DFT results

4H-SiC (space group P63mc), B on C's site next to F on C's site, 4H polytype, charge +2, on the C site with 4 Si at 1.89 Å and the C site with 4 Si at 1.88 to 1.90 Å, atom: Si with 2 C at 1.82 to 1.83 Å and 1 B at 1.84 Å, 1.8 Å from the defect | r²SCAN ΔSCF (remark: such values missed their lab check; the frozen core may make Si's shifts 10 to 20% too large) | Si 2p core-level shift relative to the same site in the perfect crystal: 0.54 eV | Si 2p core-level binding energy shift relative to the average over Si sites in the perfect crystal: 0.52 eV | Si 2p initial-state CLS vs. the equivalent site in defect-free bulk: 0.80 eV | final-state contribution to the Si 2p core-level shift relative to the same site in the perfect crystal: -0.26 eV
protolytic elimination of HF from AlF$_3$ + HCl to form AlClF$_2$ in the gas phase | PW6B95-D3(BJ)//ωB97X-D3(BJ) (remark: the same calculation in ωB97M-V missed its lab check on activation energies; the saddle lies below the separated products) | activation enthalpy at 298 K relative to the separated reactants on the singlet surface: -25.0 kJ/mol
dissociation of adsorbed N$_2$H$_4$ into 2 adsorbed NH$_2$ on Rh(111) at a Cl precoverage of 6.0 nm⁻², 1.01 nm² cell | harmonic transition-state theory on optB88-vdW//rev-vdW-DF2 (remark: the same calculation in rev-vdW-DF2 missed its lab check on clean surfaces' barriers; the barrier may be too low, as DFT didn't follow the whole path; any barrier to entering the layer is left out) | log10 of the reactive sticking probability at 300 °C, assuming no blocking by the layer: 0.0
amorphous In-Zn oxide (In:Zn = 1:3), Zn atom (bonded to 4 O; to 5 O without the defect; 2.59 Å from the defect) at an O vacancy (charge 0; the missing O was bonded to 2 In and 2 Zn; nearest metals Zn at 1.5 Å, In at 1.9 Å, In at 2.4 Å, Zn at 2.6 Å and Zn at 3.0 Å) | DFT (r2SCAN) (remark: not checked against measurements; a learned potential made the glass; it may ionize in a larger cell; includes a lasting rearrangement of the glass; with the core hole its sign may differ) | Zn 1s binding energy shift without final-state effects, relative to the Zn average in the defect-free film: -0.09 eV | initial-state Zn 1s core-level binding energy shift relative to the same atom in the defect-free structure: 0.20 eV